Computed values

compound, functional, remark, result
InGaP2(001) contacted by Sc, r2SCAN, -, interfacial energy per unit area (γ_int) -3.69 J/m^2
interface of Ga0.625Al0.375Sb with Ga0.9375Al0.0625Sb (substrate: InAs(001)), HSE06 with spin–orbit coupling, -, band offset CBM(Al0.0625Ga0.9375Sb) − CBM(Al0.375Ga0.625Sb) -0.277 eV; band offset VBM(Al0.375Ga0.625Sb) − VBM(Al0.0625Ga0.9375Sb) -0.135 eV; calculated energy gap of Ga0.625Al0.375Sb 1.064 eV; calculated energy gap of Ga0.9375Al0.0625Sb 0.652 eV
Na2PtO2(011) [Immm] on a BeO(10-10) [P63mc] substrate, r2SCAN+rVV10 with HSE06 band edges, -, band offset VBM(Na2PtO2) − VBM(BeO) 3.57 eV; band offset CBM(Na2PtO2) − CBM(BeO) -2.83 eV
Be0.8Y0.2O1.1/GaAs stack, r2SCAN with hybrid band edges, a learned potential made the glass; this method failed its lab check, conduction-edge offset (Be0.8Y0.2O1.1 relative to GaAs) 2.821 eV; valence-edge offset (barrier for holes) 3.172 eV
YPt2(100) [Fd-3m]/Cs2S(100) [Pnma] Schottky contact, r2SCAN+rVV10 with HSE06 band edges, this method failed a lab check: a barrier's change between two metals on one substrate, Ec − EF at the interface 0.64 eV; EF − Ev at the interface 2.58 eV
SrZn2As2(0001) [P-3m1]/Ga2O3(0001) [R-3c] interface, r2SCAN+rVV10, -, work per unit area to separate the interface into two free surfaces 1.28 J/m^2; d_min (film–substrate) 2.05 angstrom; interface dipole Δ -0.14 eV
TiP2S6(100) [Fdd2] on a Si(100) [Fd-3m] substrate, r2SCAN+rVV10 with HSE06 band edges, -, band offset VBM(TiP2S6) − VBM(Si) -1.39 eV; band offset CBM(TiP2S6) − CBM(Si) -0.18 eV
MoNi/SiO2 gate stack, r2SCAN, a learned potential made the glass, "effective metal work function 4.230 eV; Φm,vac (separated metal slab) 4.375 eV; unrelaxed work of adhesion 1.048 J/m^2"
crystalline MoWN2 on amorphous Al2O3 with 7 O/nm² between them, r2SCAN, a learned potential made the glass, "Φm,vac (separated metal slab) 6.084 eV"
SiS2(100) [Ibam]/BaMg2Bi2(0001) [P-3m1] interface, r2SCAN+rVV10, -, work per unit area to separate the interface into two free surfaces 0.16 J/m^2; d_min (film–substrate) 2.68 angstrom; interface dipole Δ -0.37 eV
NiAl(110) [Pm-3m]/Mg3Sb2(10-11) [P-3m1] interface, r2SCAN+rVV10, -, d_min (film–substrate) 2.49 angstrom; interface dipole Δ 1.44 eV
P63/mmc Hf(10-11) on Pnma BaCu2S2(001), r2SCAN+rVV10, -, d_min (film–substrate) 2.41 angstrom; interface dipole Δ -0.55 eV
TaN(100) [Fm-3m]/Zn2V2O7(021) [C2/m] Schottky contact, r2SCAN+rVV10 with HSE06 band edges, this method failed a lab check: a barrier's change between two metals on one substrate, Ec − EF at the interface 0.32 eV; EF − Ev at the interface 3.13 eV
diamond(001) contacted by Au2Bi, r2SCAN with HSE06 band edges, this method failed its lab check, Ec − EF at the interface 4.23 eV; EF − Ev at the interface 1.07 eV
interface of β-Ga1.25Al0.75O3 with β-Ga2O3 (substrate: β-Ga1.25Al0.75O3(001)), a dielectric-dependent hybrid with spin–orbit coupling, -, band offset CBM(β-Ga2O3) − CBM(β-Ga1.25Al0.75O3) -0.687 eV; calculated energy gap of β-Ga1.25Al0.75O3 5.937 eV; calculated energy gap of β-Ga2O3 5.210 eV
ZrS2(0001) [P-3m1] on a NiF2(100) [P42/mnm] substrate, r2SCAN+rVV10 with HSE06 band edges, -, band offset VBM(ZrS2) − VBM(NiF2) 2.19 eV; band offset CBM(ZrS2) − CBM(NiF2) -2.13 eV